Simulation summary

When an added nitrogen atom in amorphous Ti₃₅Si₂₂N₄₃ (mean over cells, no tunneling) is calculated with PBEsol + harmonic transition-state theory on rescaled r²SCAN geometries and vibrations (remark: not checked against measurements; a most stable site has a host atom moved to another place, and a lower one may have been missed; exchange with the host's own atoms wasn't searched, and may be easier; for H in metallic glasses such barriers are mostly above the measured ones; a learned potential made the glass; may be off by several orders of magnitude), the log10 diff. coeff. (m²/s) at 25 °C is -44.4, the log10 diff. coeff. (m²/s) at 100 °C is -36.8 and the log10 diff. coeff. (m²/s) at 400 °C is -23.3.

When an O atom (bonded to 2 In and 2 Ga at 1.89 to 2.42 Å) in amorphous In-Ga-Zn-O (In:Ga:Zn = 2:3:1) (defect-free, quenched sample 3) is calculated with HSE06 on r²SCAN geometries (remark: such values missed their lab check; a learned potential made the glass), the ¹⁷O quadrupolar coupling constant C_Q is 2.13 MHz.

When the reaction Pb (adatom) + Ge (top layer) → Pb (top layer) + Ge (adatom) (an adatom's exchange into the top layer) on clean Ge(001)-2×1 (2.56 nm² cell) is calculated with transition-state theory on rev-vdW-DF2//r²SCAN+rVV10 (remark: not checked against measurements), the log₁₀ of the first-order rate constant for barrier crossing at 300 °C, in s⁻¹ is 2.7, the log₁₀ of the first-order rate constant for barrier crossing at 400 °C, in s⁻¹ is 4.1 and the log₁₀ of the first-order rate constant for barrier crossing at 500 °C, in s⁻¹ is 5.2.

When an O atom (bonded to 3 In and 1 Zn; to 3 In without the defect; 3.28 Å from the defect) at interstitial H (charge -1; as a hydroxyl; nearest metals Ga at 2.5 Å, In at 2.7 Å, Ga at 2.7 Å, In at 2.9 Å and Ga at 3.1 Å) in amorphous In-Ga-Zn-O (In:Ga:Zn = 3:1:1) is calculated with r2SCAN (remark: such values missed their lab check; a learned potential made the glass; it may ionize in a larger cell; metals trap two of the electrons, and in HSE06 such forms are almost never as stable as charge +1; includes a lasting rearrangement of the glass), the ¹⁷O quadrupolar coupling constant C_Q is 4.10 MHz and the quadrupole asymmetry parameter η is 0.17.